Computed values

Formula	System	Functional	Remark	Result
amorphous SiO2 with 4.1 F per nm²	etch step (*O)3SiF + HCl(g) → (*O)2SiClF + *OH (HCl breaking the Si-O back bond), at the Si that starts bonded to F at 1.56, O at 1.61, O at 1.62 and O at 1.64 Å, whose 1.64 Å bond breaks, 1.45 nm² cell	HSE06-D3(BJ)//r²SCAN+rVV10	one edge is a state of the slab's back; one patch of a glass that a learned potential made; one site of one small amorphous model; the surface is metastable, as it has a lower form	calculated electronic band gap of the thin slab prior to the step, with surface states included 7.63 eV; E_HOMO − E_vac of the slab before reaction -9.82 eV; pre-reaction lowest unoccupied energy level of the slab with respect to vacuum -2.19 eV; calculated Eg of the thin slab at the TS, surface states included 6.26 eV; calculated E_gap (thin slab, incl. surface states, products adsorbed) 7.55 eV
(2×1)-reconstructed Si(100) surface with each dimer atom capped by a single H	etch step (*Si)2(*SiH)Si• + BCl3(g) → (*Si)2(*SiH)SiCl + BCl2(g) (the dangling bond taking Cl from BCl3), 1.18 nm² cell	HSE06-D3(BJ)//r²SCAN+rVV10	its k-points omit Γ, so the gap may be too wide	calculated electronic band gap of the thin slab prior to the step, with surface states included 1.47 eV; E_HOMO − E_vac of the slab before reaction -5.29 eV; pre-reaction lowest unoccupied energy level of the slab with respect to vacuum -3.82 eV; calculated Eg of the thin slab at the TS, surface states included 1.35 eV; calculated E_LUMO − E_HOMO of the reacted thin slab (surface states counted, any gas product removed) 2.10 eV; highest occupied energy level of the slab relative to vacuum after the reaction step and removal of any gaseous product -5.71 eV